Simulation summary

| formula | space group | system | method | remark | result | experiment |
|---|---|---|---|---|---|---|
| MgNiAsCl | P-6m2 | - | DFT (PBEsol) | doubtful | max. atomic spin moment ms 0.548 Bohr magnetons | - |
| VTaO4 | Cmc21 | - | DFT (r2SCAN) | - | max. atomic spin moment ms 1.914 Bohr magnetons | - |
| Li2MnV3O8 | R3m | at 2 GPa, started as R3 | DFT (PBE) | - | max. atomic spin moment ms 3.620 Bohr magnetons; relative enthalpy ΔH vs. the R3m polymorph 0.00 meV/atom | - |
| MgCdCu2O4 | Pm | Pm order with 62% unlike pairs | WC | - | max. atomic spin moment ms 0.001 Bohr magnetons | - |
| MnCl3 | - | two-dimensional crystal | DFT (PBE) | - | max. atomic spin moment ms 4.182 Bohr magnetons | - |
| Cr2FeCoO6 | R3 | +1% biaxial strain in the (11-20) plane | DFT (PBEsol) | - | max. atomic spin moment ms 3.417 Bohr magnetons; strain energy per atom 1.522 meV/atom; average in-plane stress (σxx + σyy)/2 (tensile > 0) 2.706 GPa | - |
| orthorhombic MnCoSi | - | - | DFT (PBE) | - | max. atomic spin moment ms 2.920 Bohr magnetons | ordered moment = 2.6 μB (TiNiSi type, for Mn) |
| CdS2V2O10 | Fddd | - | DFT (r2SCAN) | - | max. atomic spin moment ms 1.880 Bohr magnetons | - |